NaGaO₂(1 1 0) slab [I4̄2d], 3.7 Å film
functional: DFT-PBEsol
ionisation energy: 5.5 eV

MnAs2F12, neutral F vacancy (site 5 of 6) in a sheet, 45-atom cell
functional: DFT-PBEsol
remark: doubtful
ionisation energy: 7.3 eV